Q: What does DFT-PBEsol give for a (111)-oriented film of Pb3Th (roughly 11 angstroms thick)?
A: The density of states within about 0.2 eV of the Fermi level is 0.809 states/eV per atom.

Q: What does r2SCAN+rVV10 give for a Fe atom occupying a Si lattice site in CsCl-type cobalt monosilicide (substituted fraction x = 1/16)?
A: The density of states within about 0.4 eV of the Fermi level is 0.452 states/eV per atom, the spin polarisation near the Fermi level is -57.08 %, the net spin moment of the cell is 19.41 μB and the largest spin moment on one atom is 3.126 μB.

Q: What does DFT (LDA) give for Cs2MgCl4 (space group I4/mmm)?
A: The formation energy is -2.20 eV/atom.

Task: estimate the GW (G0W0 from HSE06) result for Ge substituting for Si (site 8 of 10) in SnSi5 (space group P1) (1 in 30).
Answer: computed widest gap near the Fermi level 0.717 eV and computed gap between filled and empty levels 0.717 eV